DFT results

Task: estimate the r2SCAN result for interstitial F (F_i) in L12 Ni3Ge.
Answer: binding energy of an extra fluorine atom to the host lattice -1.36 eV, lattice volume expansion due to a single fluorine interstitial 16.1 Å^3 and ΔM_tot of the cell on adding one F atom 1.94 Bohr magnetons

Q: What does r2SCAN give for interstitial F in Ti3Ga2N [P4132]?
A: The binding energy of an extra fluorine atom to the host lattice is 1.46 eV, the lattice volume expansion due to a single fluorine interstitial is 11.2 Å^3 and the ΔM_tot of the cell on adding one F atom is 0.00 Bohr magnetons.

Q: What does r2SCAN+rVV10 give for interstitial F (F_i) in Ba2Zn2P3 [C2/m, No. 12] (remark: may include the filling of a band)?
A: The binding energy of an extra fluorine atom to the host lattice is 4.04 eV.

Task: estimate the r2SCAN result for interstitial F (F_i) in Ti8GeSi7 [P-1, No. 2].
Answer: binding energy of an extra fluorine atom to the host lattice 0.75 eV, lattice volume expansion due to a single fluorine interstitial 10.7 Å^3 and ΔM_tot of the cell on adding one F atom 0.00 Bohr magnetons

Q: What does r2SCAN give for interstitial F (F_i) in Zr4SiC3 [P63/mmc, No. 194] (remark: with the framework broken)?
A: The binding energy of an extra fluorine atom to the host lattice is 3.92 eV.

Task: estimate the r2SCAN result for interstitial F (F_i) in Y2PtGe [P21/m, No. 11].
Answer: binding energy of an extra fluorine atom to the host lattice 4.31 eV, lattice volume expansion due to a single fluorine interstitial 5.2 Å^3 and ΔM_tot of the cell on adding one F atom 0.00 Bohr magnetons

Task: estimate the r2SCAN result for interstitial F (F_i) in Sr5La5CuNi4O20 [P1, No. 1].
Answer: binding energy of an extra fluorine atom to the host lattice 2.35 eV, lattice volume expansion due to a single fluorine interstitial 7.0 Å^3 and ΔM_tot of the cell on adding one F atom -1 Bohr magnetons

Task: estimate the PBEsol result for interstitial F in Cu7Ge [Fm-3m].
Answer: binding energy of an extra fluorine atom to the host lattice -0.08 eV, lattice volume expansion due to a single fluorine interstitial 16.0 Å^3 and ΔM_tot of the cell on adding one F atom 0.00 Bohr magnetons

Q: What does r2SCAN+rVV10 give for interstitial F (F_i) in BiIn2Te3 [Immm, No. 71]?
A: The binding energy of an extra fluorine atom to the host lattice is 2.55 eV, the lattice volume expansion due to a single fluorine interstitial is 1.1 Å^3 and the ΔM_tot of the cell on adding one F atom is 0.00 Bohr magnetons.

Task: estimate the r2SCAN result for interstitial F (F_i) in Y5Zr3N8 [R-3m, No. 166].
Answer: binding energy of an extra fluorine atom to the host lattice 2.45 eV, lattice volume expansion due to a single fluorine interstitial 11.4 Å^3 and ΔM_tot of the cell on adding one F atom 0.00 Bohr magnetons

Q: What does r2SCAN give for interstitial F in MgSi [P21/m]?
A: The binding energy of an extra fluorine atom to the host lattice is 4.00 eV, the lattice volume expansion due to a single fluorine interstitial is 10.1 Å^3 and the ΔM_tot of the cell on adding one F atom is 0.00 Bohr magnetons.

Task: estimate the r2SCAN result for interstitial F in Ni13Pd2 [P-1].
Answer: binding energy of an extra fluorine atom to the host lattice 0.76 eV, lattice volume expansion due to a single fluorine interstitial 14.5 Å^3 and ΔM_tot of the cell on adding one F atom 0.73 Bohr magnetons

Task: estimate the r2SCAN result for interstitial F in Fe5AlSi4 [P4/mmm].
Answer: binding energy of an extra fluorine atom to the host lattice -0.99 eV, lattice volume expansion due to a single fluorine interstitial 12.0 Å^3 and ΔM_tot of the cell on adding one F atom 0.00 Bohr magnetons

Task: estimate the r2SCAN result for interstitial F in Hf2ZrN2 [R-3m].
Answer: binding energy of an extra fluorine atom to the host lattice 3.49 eV, lattice volume expansion due to a single fluorine interstitial 7.1 Å^3 and ΔM_tot of the cell on adding one F atom 0.00 Bohr magnetons

Task: estimate the r2SCAN result for interstitial F in Y3IrO [Cmcm].
Answer: binding energy of an extra fluorine atom to the host lattice 5.11 eV, lattice volume expansion due to a single fluorine interstitial 8.5 Å^3 and ΔM_tot of the cell on adding one F atom 0.00 Bohr magnetons

Q: What does r2SCAN give for interstitial F in Sc3Pt7Si4 [C2/m]?
A: The binding energy of an extra fluorine atom to the host lattice is 2.09 eV, the lattice volume expansion due to a single fluorine interstitial is 7.3 Å^3 and the ΔM_tot of the cell on adding one F atom is 0.00 Bohr magnetons.

Task: estimate the r2SCAN result for interstitial F in Y4HfN5 [I4/m].
Answer: binding energy of an extra fluorine atom to the host lattice 2.78 eV, lattice volume expansion due to a single fluorine interstitial 13.8 Å^3 and ΔM_tot of the cell on adding one F atom 0.00 Bohr magnetons

Task: estimate the r2SCAN result for interstitial F (F_i) in TiTa2C2 [C2/c, No. 15].
Answer: binding energy of an extra fluorine atom to the host lattice 2.79 eV, lattice volume expansion due to a single fluorine interstitial 4.8 Å^3 and ΔM_tot of the cell on adding one F atom 0.00 Bohr magnetons

Task: estimate the r2SCAN result for interstitial F in Sc3MoN4 [P2/c].
Answer: binding energy of an extra fluorine atom to the host lattice -0.39 eV, lattice volume expansion due to a single fluorine interstitial 12.5 Å^3 and ΔM_tot of the cell on adding one F atom 1 Bohr magnetons

Task: estimate the r2SCAN result for interstitial F (F_i) in Al7C3N3 [P63mc, No. 186].
Answer: binding energy of an extra fluorine atom to the host lattice 3.55 eV, lattice volume expansion due to a single fluorine interstitial 5.5 Å^3 and ΔM_tot of the cell on adding one F atom 0.00 Bohr magnetons

Task: estimate the r2SCAN+rVV10 result for interstitial F (F_i) in Mg2ZnTe3 [Cc, No. 9] (remark: may include the filling of a band).
Answer: binding energy of an extra fluorine atom to the host lattice 3.18 eV

Q: What does r2SCAN give for interstitial F (F_i) in Zr4N5 [C2/m, No. 12]?
A: The binding energy of an extra fluorine atom to the host lattice is 3.62 eV, the lattice volume expansion due to a single fluorine interstitial is 3.9 Å^3 and the ΔM_tot of the cell on adding one F atom is 0.00 Bohr magnetons.

Task: estimate the r2SCAN result for interstitial F (F_i) in HfZrN2 [R-3m, No. 166].
Answer: binding energy of an extra fluorine atom to the host lattice 0.39 eV, lattice volume expansion due to a single fluorine interstitial 11.6 Å^3 and ΔM_tot of the cell on adding one F atom 0.00 Bohr magnetons

Q: What does r2SCAN give for interstitial F (F_i) in Zr4CN3 [R-3m, No. 166]?
A: The binding energy of an extra fluorine atom to the host lattice is 0.62 eV, the lattice volume expansion due to a single fluorine interstitial is 11.2 Å^3 and the ΔM_tot of the cell on adding one F atom is 0.00 Bohr magnetons.